Computed values

With SevenNet-0+D3(BJ) (machine-learned potential), we obtain for CsNO2 [C2] a formation energy from the elements of -1.1 eV per atom. When CsNO2 (Pm-3m) is measured, the formation enthalpy is -85 kcal/mol (298 K). Calculations on BaTaN2 [R-3m] with HISS yield a volume of 14 Å³/atom. With RPA@r²SCAN, we obtain for Cu2P [Fm-3m] a formation energy from the elements of -0.1 eV per atom. With SG4, we obtain for Hf2AlSi2 [Immm] (-0.8% biaxial strain in the (010) plane) a volume of 16 Å³/atom. With HSE06, we obtain for Ga3PdSr2 [P-6m2] a B0 of 45 GPa. Calculations on Si3GeC6 [Cm] with r²SCAN (remark: without LO-TO splitting) yield an ω_max(Γ) of 967 cm^-1. Calculations on Zr3Ti3Ge2Si [P-62m] with r²SCAN+D3(BJ)+SOC yield a density of states N(E) averaged over approximately EF ± 0.2 eV of 0.553 states/eV per atom. With MACE-MPA-0 (machine-learned potential), we obtain for LiSr2Si [Amm2] (remark: doubtful: it relaxed to a cell whose proportions differ from the given one's by over 8%) a lowest q = 0 optical phonon frequency ν_opt (minus sign if imaginary) of 80.49 cm^-1. With r²SCAN, we obtain for Os2BaO6 [P-31m] a volume of 15 Å³/atom. Calculations on RhZr2Mg [P4mm] (+1.5% uniaxial strain along [110]) with r²SCAN yield a volume of 20 Å³/atom. Calculations on Co4N [Pm-3m] with rSCAN yield a net magnetic moment μ of 1.3 μB/atom. Calculations on Al2GaNiAu2Ti3 [Amm2] with PBEsol yield a volume of 15 Å³/atom. Calculations on Au5Ti [Cmmm] (at 15 GPa) with r²SCAN yield a net magnetic moment μ of 0.2 μB/atom. With HSE06, we obtain for L12 Ni3Pt [Pm-3m] (-2% biaxial strain in the (110) plane) (remark: doubtful: the cells may be in different spin or electronic states, so their differences needn't come from the stated change) a density of states N(E) averaged over approximately EF ± 0.2 eV of 0.314 states/eV per atom, an electron spin polarization in an energy window around EF of -58.62 %, a max. atomic spin moment ms of 1.159 μB, a strain-induced change in total energy of -59.27 meV per atom and an average in-plane stress (tensile positive) of -6.221 GPa. With r²SCAN, we obtain for Ni3Mo [P6_3/mmc] a ρ_calc of 9.750 g/cm3, an average nearest-neighbor distance of 2.512 Å, a cell length a of 5.030 Å, a unit-cell parameter c of 4.228 Å and a ⟨d⟩ from the Ni site to its 12 NNs of 2.540 Å. With r²SCAN, we obtain for Pd2NiNa2 [C2/m] (remark: doubtful) a volume of 19 Å³/atom.